DFT results

DFT (r2SCAN) gives NiIr (P-6m2, no. 187) a site moments (Ni) of 1.01 μB and a site moments (Ir) of 0.65 μB.
DFT (r2SCAN) gives MgCrZn4 (F-43m, no. 216) a site moments (Mg) of -0.03 μB and a site moments (Cr) of 3.86 μB.
r2SCAN+U gives MgMoF6 (R-3, no. 148) a site moments (Mo) of 1.13 μB.
DFT (r2SCAN) gives CmF3 (P6_3/mmc, no. 194) a site moments (Cm) of 6.47 μB.
r2SCAN+U predicts that CuSe3O9 (Cc, no. 9) has a site moments (Cu) of 0.74 μB.
DFT (r2SCAN) gives Sr2EuPtO6 (P2_1/c, no. 14) a site moments (Eu) of 5.89 μB and a site moments (Pt) of -0.32 μB.
DFT (r2SCAN) gives VGe2 (Fddd, no. 70) a site moments (V) of 0.80 μB and a site moments (Ge) of -0.04 μB.
DFT (r2SCAN) gives Ti2CuZn (P4/mmm) a site moments (Ti) of 0.70 μB and a site moments (Cu) of 0.07 μB.